amorphous phase of In-Ga-Zn-O with 1:3:6 cation stoichiometry, Zn atom (bonded to 4 O at 1.92 to 2.01 Å), defect-free quenched configuration #3 by r2SCAN (remark: such values missed their lab check; a learned potential made the glass; the sign means little, as η is near 1) → ⁶⁷Zn NQCC (C_Q) -13.1 MHz, EFG asymmetry parameter η 0.97
product complex of the gas-phase silylation Cu(P(CH3)3)Cp + SiH4 → Cu(P(CH3)3)(SiH3) + CpH, multiplicity: singlet by ωB97M-V//ωB97X-D3(BJ) (remark: not checked against measurements) → H − H(separated reactants) at 298 K 37.7 kJ mol⁻¹
InAs (F-43m) with Te on 3.7% of the As sites (6.6×10²⁰ cm⁻³), periodic array of neutral dopants, at the undoped r2SCAN+rVV10 lattice, no spin-orbit coupling by LAK on r2SCAN geometries (remark: not checked against measurements) → number of conduction electrons per impurity atom 1
a regular O atom near the interface of amorphous SiO2 on amorphous InGaZnO4 (model 2), 4.4 Å into the amorphous InGaZnO4 from interface 2, total charge +1, reaction: O-H → H on another O, sought towards the channel's middle by HSE06 (remark: one path at one site in one model; not checked against measurements) → forward energy barrier 0.91 eV, E$_a$,rev 0.03 eV, reaction energy ΔE$_r$ (E$_{FS}$ − E$_{IS}$) 0.88 eV
an isolated pair of neutral P and Br atoms, lowest electronic state found, relative to the separate atoms by scalar-relativistic MP2 (remark: not checked against measurements) → interatomic potential at 1 Å 100.1 eV, interatomic potential at 1.1 Å 66.53 eV, interatomic potential at 1.2 Å 43.01 eV, interatomic potential at 1.3 Å 26.82 eV, interatomic potential at 1.4 Å 15.92 eV, interatomic potential at 1.5 Å 8.709 eV
gas-phase dissociative ionization e⁻ + IrCp(NCMe) → IrCp + MeCN⁺ + 2 e⁻, NCMe: acetonitrile by r2SCAN-D4//ωB97X-D3(BJ) (remark: not checked against measurements) → 0 K thermochemical threshold energy 13.68 eV
gas-phase reaction BCl2(OPh) → BCl2 + OPh by a collision-limit estimate on PBE0-D3(BJ) (remark: not checked against measurements) → log10 k$_∞$ (s⁻¹), upper bound, 200 °C -31.8, log10 k$_∞$ (s⁻¹), upper bound, 300 °C -22.9, log10 k$_∞$ (s⁻¹), upper bound, 400 °C -16.6
diffusion of the Al self-interstitial along the coincidence interface of NiAl(110) with Si-terminated 3C-SiC(111), matched at 10:14 surface cells, rotated by 10.9°, SiC strained by 1.4% and -0.6% by RPBE (remark: the same calculation in r2SCAN missed its lab check; an idealized interface; the defect's lowest form includes an antisite, and might come apart) → segregation energy of the defect from the NiAl lattice interior (negative = trapped at the boundary) -3.44 eV
yttrium-doped wurtzite Al$_{0.67}$Sc$_{0.33}$N (16.7% of cation sites), (0001) film, ε$_{xx}$ = ε$_{yy}$ = +2%, single SQS cell (Al$_{24}$Sc$_{16}$Y$_8$N$_{48}$) by r2SCAN+rVV10 → crystal volume per cation-sublattice site 25.31 Å3, axial ratio 1.396, u$_{avg}$ (wurtzite internal parameter) 0.4253, mean in-plane stress (tensile positive) 3.9 GPa
reaction cyclo[CCHCHCHCHCH]* → cyclo[CCCHCHCHCH]* + H* on Mo/Si-terminated tetragonal MoSi2(110) by r2SCAN+rVV10//rev-vdW-DF2 (remark: the same calculation in rev-vdW-DF2 missed its lab check) → energy barrier for the surface reaction from the adsorbed initial state 0.36 eV
gaseous pyridine, N atom (bonded to 2 C), isolated molecule by r2SCAN+rVV10 → N–C bond length 1.33 Å
amorphous SiO$_2$ with 4.1 OH/nm², bis(cyclopentadienyl)dimethylhafnium adsorbed on a full inhibitor layer of bis(dimethylamino)dimethylsilane (bound by SiMe2(NMe2)2 + H* → SiC4H12N* + C2H7N; 2.1 per nm²), 1.45 nm² supercell by r2SCAN+rVV10 (remark: not checked against measurements; one patch of a glass that a learned potential made; the slab has a lower form) → molecular E$_{ads}$, negative for exothermic adsorption -0.84 eV
aqueous cleavage of the Si-F bond of Si(OSiH3)(OH)2-F (a cluster model of fluorinated SiO2) by OH⁻, associative alternative to the lowest reaction path identified, at 1 M etchant with 3 more explicit waters by PBE0-D3(BJ)/SMD//B3LYP-D4 (remark: this method missed its lab check) → largest free energy barrier at 25 °C measured from the reactants or any preceding minimum 64.2 kJ mol⁻¹
the gas-phase dissociation SeCl(OMe) → Se(OMe) + Cl by r2SCAN-D4//ωB97X-D3(BJ) (remark: not checked against measurements) → 0 K bond dissociation energy 2.69 eV
the aqueous cleavage of the Ge-Si bond of Ge(GeH3)(SiH3)(OH)-SiH3 (a cluster model of SiGe) by HF, 3 further explicit waters, etchant at 1 mol/L, an alternative to the lowest path found, direct path with no adduct by PBE0-D3(BJ)/SMD//B3LYP-D4 (remark: this method missed its lab check; ωB97M-V's barriers for Ge and SiGe are far above those from measured etch rates) → largest free energy barrier at 25 °C measured from the reactants or any preceding minimum 157.7 kJ mol⁻¹
cubic MgO (Fm$\bar{3}$m, No. 225), under (111)[1$\bar{1}$0] shear, all other stress components relaxed by r2SCAN (remark: not checked against measurements; approximate; only a few wavevectors were tested) → Cauchy stress at the first lattice instability (soft-phonon type) 16.1 GPa, engineering shear strain at the onset of instability 16.0 %
baddeleyite-type HfO$_2$, Cu in an interstitial position ($\mathrm{Cu_{i}}$), charge 0, spin 1/2, about C1 symmetry, nucleus: O with 1 Cu at 1.96 Å and 3 Hf at 2.11 to 2.16 Å, 1.96 Å from the atom with the most spin by HSE06 (remark: this charge is never the stable one) → principal component of A(¹⁷O) with the smallest absolute value -16.5 MHz, oxygen-17 hyperfine interaction tensor eigenvalue with the middle absolute value -16.8 MHz, ¹⁷O HFC principal value A$_{ii}$ (greatest in magnitude) -49.9 MHz, core-polarisation term of the isotropic ¹⁷O HFCC 8.85 MHz
cubic GaAs, Sn dopant on an As site ($\mathrm{Sn_{As}}$), -1 charge state, excluding phonon scattering by free carriers by HSE06 (partly with r2SCAN force constants) + T-matrix and Boltzmann transport (remark: the same calculation in r2SCAN missed its lab check on dopants that give free carriers; the defect's scattering is probably a little low) → k$_L$ (300 K, defect conc. 1e17 cm⁻³) 46.2 W/(m K), 300 K lattice thermal conductivity at a defect density of 1E18 cm-3 45.9 W/(m K), phonon thermal conductivity at room temperature and a defect density of 1 × 10¹⁹ cm⁻³ 43.8 W/(m K), lattice thermal conductivity κ$_L$ (300 K, 1e20 defects/cm³) 33.6 W/(m K), κ$_{lat}$(300 K) at a defect concentration of 1×10²¹ cm⁻³ 17.9 W/(m K)
interstitial H in amorphous In-Ga-O with an In/Ga atomic ratio of 3/1, mean over sites, E$_F$ = E$_c$, versus ½H$_2$ by HSE06 (remark: a learned potential made the glass; not checked against measurements; some of its traps are shallow in r2SCAN, and may ionise in a larger cell) → formation energy in charge state -1 1.00 eV, q = -1 formation energy (hydride-only data for q = -1) 1.56 eV
CNMe adsorbed on bare Cu(111), coverage 1.14 per nm², intact by r2SCAN+rVV10 (remark: this method missed its lab check) → adsorbate binding energy E$_b$ (more negative = stronger binding) -1.46 eV
RhSi (Pnma), Ni on Si's site by PBEsol (remark: not checked against measurements; it's magnetic in only some functionals) → formation energy relative to the most stable Ni site in the extreme Rh-rich limit, where a native defect has zero formation energy 0.00 eV, formation energy relative to the most stable Ni site in the extreme Si-rich limit, where a native defect has zero formation energy 4.77 eV, E$_f$ − E$_f$,min for Ni sites at mid-range chemical potentials 1.75 eV
the gas-phase reaction Ti(MeCp)(OMe)3 → Ti(MeCp)(OMe)2 + OMe by a collision-limit estimate on PBE0-D3(BJ) (remark: not checked against measurements) → log10 k$_∞$ (s⁻¹), upper bound, 200 °C -17.0, log10 k$_∞$ (s⁻¹), upper bound, 300 °C -10.6, log10 k$_∞$ (s⁻¹), upper bound, 400 °C -6.1
Σ57 (227)[1-10] symmetric tilt grain boundary in CsCl-type RhAl by r2SCAN + Landauer transport (remark: this method missed its lab check on pure metals' clean boundaries; may not be converged) → RA product 2.53 fΩ m², mean probability of electron backscattering at the interface 53.0 %, conductance per area from the Landauer formula 0.2094 ×10¹⁵ S/m²
oxygen interstitial defect in amorphous In-Ga-Zn oxide of metal composition In:Ga:Zn = 5:1:3, E$_F$ = E$_{CBM}$, μ = ½E(O$_2$) by HSE06 (remark: a learned potential made the glass; not checked against measurements, and a related check on crystals missed) → σ of the defect formation energy E^f over all sampled sites for q = 0 0.22 eV, σ of the defect formation energy E^f over all sampled sites for q = -2 0.42 eV